DFT results

Crystal  Symmetry  Functional  Remark  Energy relative to the composition-weighted average of KCl and KI in their Fm-3m forms [meV atom⁻¹]
cubic ordered KI0.75Cl0.25  #221  PBE+D3(BJ)  doubtful: it includes the strain energy of another functional's geometry  35.59